r²SCAN gives SrNdAlO4 (space group I4mm) a Wulff shape elongation of 1.05 and a formation energy ΔEf for a 5 nm crystallite of -3.292 eV atom⁻¹. PBE gives Ba2Ir3PtSn4 (space group P4mm) a crystallographic density Dx of 10.55 g cm⁻³, an energy above the convex hull of competing phases of 14 meV atom⁻¹, a cohesion energy of 4.90 eV atom⁻¹ and a density of states at the Fermi level of 0.66 per eV per atom. learned potential, on a structure that it relaxed and DFT didn't predicts that the L21 MnNi2Sb(210) surface has a C adsorption energy from a machine-learned potential (structure relaxed with the same potential) of 1.48 eV, an O adsorption energy from a machine-learned potential (structure relaxed with the same potential) of -0.40 eV and an E_ads(C) − E_ads(O) (MLIP relaxation and energies) of 1.88 eV. HSE06 predicts that LaNaSe4Si (space group P21) has a computed lowest direct bandgap of 3.14 eV.